Calculations on Al substituting for Sn in SnSi2C3 (space group P3m1) (1 in 4) with RPBE (remark: doubtful: it includes the strain energy of another functional's geometry) yield a substitution energy of -1.88 eV.
With PET-OMat-S (machine-learned potential), we obtain for Sb substituting for Si in beta-Y2Si2O7 (space group C2/m) (1 in 6) a substitution energy of 6.32 eV.
Calculations on Pd at the Pt position in L12 Ni₃Pt (1 in 8) with PET-OMat-S (machine-learned potential) yield a substitution energy of 0.36 eV.
Calculations on Nb substituting for Ti in C54 TiSi2 (space group Fddd) (1 in 12) with PBEsol (remark: doubtful: it includes the strain energy of another functional's geometry) yield a substitution energy of -0.03 eV.
With PBEsol, we obtain for Sn at the Sb position (next to 1 Ga and 3 In) in InGa₂AsSb₂ (space group P3m1) (1 in 8) a substitution energy of 0.40 eV.
Calculations on Bi at the Sn position in a sheet of SnSb₂Te₄ (under +1% of biaxial strain in its plane, 1 in 4) with MACE-MPA-0+D3(BJ) (machine-learned potential) yield a substitution energy of 0.15 eV.
Calculations on Ga at the Si position (next to 4 Mo, 5 Si and 1 W) in Mo₂WSi₆ (space group C222) (1 in 24) with r²SCAN+D3(BJ)-ATM yield a substitution energy of 0.16 eV.
With MACE-MPA-0 (machine-learned potential), we obtain for Zn at the Fe position (12-fold site) in Fe₂As (space group P4/nmm) (1 in 16) a substitution energy of 0.67 eV.
With PET-OMat-S+D3(BJ) (machine-learned potential), we obtain for Br substituting for Se (site 1 of 2) in Bi3Te2Se (space group P3m1) (1 in 6) a substitution energy of -0.36 eV.
Calculations on Si substituting for Al (next to 3 As and 1 Sb) in Al2AsSb (space group R3m) (1 in 14) with PET-MAD-S 1.6 (machine-learned potential) yield a substitution energy of 1.47 eV.
Calculations on In at the Sn position in SnCu₂Ag (space group Pmn2₁) (1 in 8) with PET-OMat-S (machine-learned potential) yield a substitution energy of -0.05 eV.
With PBE, we obtain for S at the N position in gamma-Ge₃N₄ (space group Fd-3m) (1 in 16) a substitution energy of 2.16 eV.